Simulation summary

Si3Ge (P-4m2) doped with carbon to 3.8×10²⁰ cm⁻³ (3.12% of the germanium sites), periodically doped ordered alloy, neutral impurities, r2SCAN cell parameters from before doping, excluding SOC
functional: r2SCAN
remark: not checked against measurements
ΔEV on doping (host-core aligned): -0.006 eV
spectral weight PKm(k) of the valence band edge state: 98 %
C character of the VBM: 0.5 %
change in CBM energy due to doping, with the host atom cores as reference: -0.019 eV
unfolded spectral weight of the conduction band minimum: 91 %
C character at the bottom of the conduction band: 3.2 %

a-SiO2, one CO molecule, diffusion bottleneck of a single cell, in an Si9O9 ring, centered 2.56 Å from the closest atom of the guest-free glass, closest contact d(C–O) = 2.74 Å
functional: r2SCAN+rVV10
remark: not checked against measurements; a learned potential made the glass
energy barrier for permeation from the gas phase to the highest saddle point on the most favourable path through the glass: -0.02 eV
diffusion activation energy ED (maximum along the most favourable pathway through the glass, measured from the most stable site): 0.27 eV
ZPVE contribution to the permeation energy barrier: 0.03 eV

ionizing electron–Bi(SiH3)2 collision in the gas phase that yields the Bi(SiH3) cation, a neutral SiH3 fragment and 2 free electrons
functional: PBE0-D3(BJ)//ωB97X-D3(BJ)
remark: not checked against measurements
minimum energy thermochemically required for the reaction at 0 K: 9.62 eV

gas-phase EI fragmentation pathway RuH2Cl2 + e⁻ → RuHCl2 + H⁺ + 2e⁻
functional: r2SCAN-D4//ωB97X-D3(BJ)
remark: not checked against measurements
minimum energy thermochemically required for the reaction at 0 K: 16.15 eV

gas-phase dissociative ionization e⁻ + AlH(NMe3) → Al(NMe3)⁺ + H + 2 e⁻
functional: PBE0-D3(BJ)//ωB97X-D3(BJ)
remark: not checked against measurements
minimum energy thermochemically required for the reaction at 0 K: 7.66 eV

gas-phase ion-pair formation e⁻ + 1-C4F8 → CF3CFCFCF2⁺ + F⁻ + e⁻, parent molecule: octafluoro-1-butene
functional: ωB97M-V//ωB97X-D3(BJ)
remark: not checked against measurements
minimum energy thermochemically required for the reaction at 0 K: 9.55 eV

diamond(100)-(2×1), with one H on each dimer atom, surface C atom (bonded to 4 C; 1.6 Å below the surface's top heavy atom; one of 8 alike)
functional: r2SCAN ΔSCF on r2SCAN+rVV10 geometries
EB(C 1s) (E_vac = 0, calibrated to one experimental line): 288.58 eV

the gas-phase reaction SeH(OSiMe3) → SeH + OSiMe3
functional: r2SCAN-D4//PBE0-D3(BJ)
remark: not checked against measurements
bond dissociation enthalpy at 298 K: 245.4 kJ mol⁻¹

aqueous conversion of [VF5(H2O)]²⁻ (octahedral, triplet) to [VF5]²⁻ (trigonal bipyramidal, triplet), balancing H2O in the liquid state
functional: ωB97M-V/SMD//B3LYP-D4 with no outer waters
remark: not checked against measurements
ΔG⦵ at 25 °C: 13.8 kJ mol⁻¹

dissociation step *CHCHCHCCH → *CHCHCCH + *CH on the Al-terminated (001) facet of theta-phase CuAl2
functional: harmonic transition-state theory on RPBE//rev-vdW-DF2
log10(k1/s⁻¹), forward step, T = 200 °C: -0.3
log10(k1/s⁻¹), forward step, T = 300 °C: 2.0
log10(k1/s⁻¹), forward step, T = 400 °C: 3.6
log10 of the reverse reaction rate per site in s⁻¹ at unit coverages and 300 °C: 1.6

single Cu impurity in porous organosilicate glass (SiCOH) with methyl groups numbering two-thirds of the Si atoms, total charge +2, EF halfway between the band edges, sample mean over cells with the metal at each cell's lowest-energy site
functional: DD-PBE0 on r2SCAN geometries
remark: not checked against measurements; the glass is a bond-switching model
insertion energy relative to an isolated Cu atom: 0.24 eV

AlN(0001) with θ(NH2) = 0.75 and θ(NH3) = 0.25 per top-layer Al atom, reaction NH2* + BuPO3H2 → O2P(OH)Bu* + NH3 (BuPO3H2 = butylphosphonic acid), lateral cell area 1.00 nm², under 10 Pa of gas
functional: transition-state theory on rev-vdW-DF2//r2SCAN+rVV10
remark: this method missed its lab check on sticking probabilities; a higher saddle may lie on the way; the polar slab has an unscreened field; with estimated vibrations
log10 of the net rate per site in s⁻¹ at 150 °C, ignoring competing reactions: -29.1
log10 of the net rate per site in s⁻¹ at 250 °C, ignoring competing reactions: -24.1
log10 of the net rate per site in s⁻¹ at 350 °C, ignoring competing reactions: -20.6
log10 of the net rate per site in s⁻¹ at 450 °C, ignoring competing reactions: -18.1